Calculated properties

formula; system; method; remark; result
glassy Ga2O3; "Ga atom (bonded to 4 O; 3.02 Å from the defect) at an O vacancy (charge +2; the missing O was bonded to 3 Ga; nearest metals Ga at 2.2 Å, Ga at 2.5 Å, Ga at 2.5 Å, Ga at 3.0 Å and Ga at 3.6 Å)"; r²SCAN; "such values missed their lab check; a learned potential made the glass"; "⁷¹Ga quadrupolar coupling constant C_Q -14.4 MHz; electric field gradient asymmetry parameter 0.38"
indium gallium oxide (amorphous, 1 In per 5 Ga); "Ga atom (bonded to 4 O; 3.73 Å from the defect) at an O vacancy holding two H (charge +2; as one H on metal and a hydroxyl; the missing O was bonded to 1 In and 2 Ga; nearest metals Ga at 1.8 Å, Ga at 1.9 Å, In at 2.5 Å, Ga at 3.2 Å and Ga at 3.6 Å)"; LAK on r2SCAN geometries; "such values missed their lab check; a learned potential made the glass"; ⁷¹Ga quadrupolar coupling constant C_Q 25.0 MHz
amorphous In-Ga-Zn oxide (In:Ga:Zn = 1:3:2); "Ga atom (bonded to 4 O; 3.13 Å from the defect) at an O vacancy holding two H (charge +2; as one H on metal and a hydroxyl; the missing O was bonded to 1 Ga and 3 Zn; nearest metals Zn at 1.8 Å, Zn at 1.9 Å, Ga at 2.2 Å, Zn at 2.9 Å and Ga at 3.3 Å)"; LAK on r2SCAN geometries; "such values missed their lab check; a learned potential made the glass"; ⁷¹Ga quadrupolar coupling constant C_Q -19.9 MHz
glassy InGaZnO4; "Ga atom (bonded to 4 O; 3.49 Å from the defect) at an O vacancy (charge +2; the missing O was bonded to 1 In, 1 Ga and 2 Zn; nearest metals Zn at 2.2 Å, Zn at 2.4 Å, Ga at 2.5 Å, In at 2.6 Å and Ga at 3.5 Å)"; LAK on r2SCAN geometries; "such values missed their lab check; a learned potential made the glass"; ⁷¹Ga quadrupolar coupling constant C_Q -16.1 MHz